Calculations on a neutral Ti antisite on the Ge site (Ti_Ge) in HfTiGe (P4/nmm) (24-atom cell) with SCAN+rVV10 yield an electronic density of states near the Fermi level (within about 0.4 eV) of 0.797 states/eV per atom.

Calculations on the (100) surface of KAg2VO4 (I-42m) (5.8 Å film) with HISS yield a calculated minimum direct band gap of 3.192 eV.

Calculations on Ba4SeTe3 (Cmmm) with HSE06 yield a calculated largest spacing between adjacent energy levels near the Fermi level of 2.366 eV and a calculated energy gap between occupied and unoccupied states of 2.366 eV.

With r²SCAN+D3(BJ), we obtain for the (100) surface of Pt4CuSn (C2/m) (4.4 Å film) a surface energy σ of 1.8 J/m2.

Calculations on a neutral Ag vacancy in Zr2Pd2Ag2InAl (P-4m2) (32-atom cell, from the pure elements) with HSE06 (remark: doubtful: it includes the strain energy of another functional's geometry) yield a formation energy of 0.3 eV.

With r²SCAN, we obtain for the TaNb₂Al (110) surface (P4/mmm) (11.9 Å film) a surface energy σ of 2.3 J/m2.

Calculations on the MgCdSSe (112̄0) surface (P3m1) (4.2 Å film) with LDA yield a calculated minimum direct band gap of 2.754 eV.

Calculations on the (110) surface of OsAl (Pm-3m) (10.6 Å film) with optB88-vdW yield a surface energy σ of 2.5 J/m2.

With MS-PBEl, we obtain for Al on the Pt site (Al_Pt) (site 2 of 4) in Pt₉Zn₂Sn (P4/mmm) (1 in 18) an electronic density of states near the Fermi level (within about 0.4 eV) of 0.535 states/eV per atom.

With HSE06, we obtain for the orthorhombic In₂W₃O₁₂ (100) surface (13.5 Å film) an E_vac − E_VBM of 9.3 eV.

With PET-OMat-S (machine-learned potential), we obtain for the (101) surface of Zr4AuGe (P4/mcc) (6.3 Å film) a surface energy σ of 1.5 J/m2.

Calculations on BaGeAs (P6̄m2) with MACE-MPA-0 (machine-learned potential) yield a G_VRH of 10.51 GPa, an E_VRH of 29.23 GPa, a second-order elastic constant C11 of 72.15 GPa, a second-order elastic constant C12 of 68.54 GPa, a second-order elastic constant C13 of 15.33 GPa and a second-order elastic constant C33 of 69.71 GPa.

With PET-MAD-S 1.6 (machine-learned potential), we obtain for LiRaAgAs₂ (F222) a G_VRH of 29.31 GPa, an E_VRH of 73.74 GPa, a Voigt-Reuss-Hill Poisson ratio ν_VRH of 0.258, a polycrystalline longitudinal sound velocity of 3.634 km s⁻¹, a v_t (polycrystal) of 2.075 km s⁻¹ and an elastic Debye temperature θ_D of 238.2 K.

With r²SCAN+D3(BJ)-ATM+SOC, we obtain for the FrCuAs (010) surface (C2/m) (4.1 Å film) a calculated E_gap of 0.0 eV.

Calculations on O substituting for N (next to 6 Ta) in Ta2Nb2CN3 (P-3m1) (8.33% O) with r²SCAN+SOC yield an electronic density of states near the Fermi level (within about 0.4 eV) of 0.326 states/eV per atom.

With r²SCAN, we obtain for Sn₃Ge₂ (Cm) an a-axis length of 14.58 angstrom, a b-axis length of 4.392 angstrom and a unit-cell parameter c of 10.75 angstrom.

With LDA, we obtain for a neutral N antisite on the Br site (N_Br) in Ba₂CN₂BrI (Cm) (28-atom cell) a calculated energy gap between occupied and unoccupied states of 0.369 eV.

Measurements on Mn3C (Pnma) find a formation enthalpy of -15.07 kJ/mol. With PBEsol, we obtain for Mn₃C (Pnma) a ΔE_f of -0.2 eV/atom.

With optB88-vdW, we obtain for Sb on the Se site (Sb_Se) in KBiSeTe (R3m) (1 in 7) (remark: doubtful: the moment doesn't fit the electron count, so bands are partly filled on this k-mesh) a M_tot per cell of 0.690 μ_B and a maximum local spin moment of 0.117 μ_B.

Calculations on a neutral Ga antisite on the Sb site (Ga_Sb) (site 1 of 4) in GaAl₅Sb₆ (Pmm2) (48-atom cell, from the pure elements) with r²SCAN (remark: doubtful) yield a formation energy of 2.2 eV.

With PBEsol, we obtain for the full-Heusler TiCo₂Ge (110) surface (4.1 Å film) a surface energy σ of 1.9 J/m2.

Calculations on Bi substituting for Sn in Sn6SiO8 (F-43m) (16.7% Bi) with PBEsol (remark: doubtful) yield a M_tot per cell of 0.231 μ_B and a maximum local spin moment of 0.029 μ_B.

Calculations on the SrMgLaIn (110) surface (F4̄3m) (5.6 Å film) with r²SCAN yield a WF of 2.7 eV.

Calculations on IrCo (P6̄m2) with PBEsol yield an atomic volume of 12 Å³ per atom.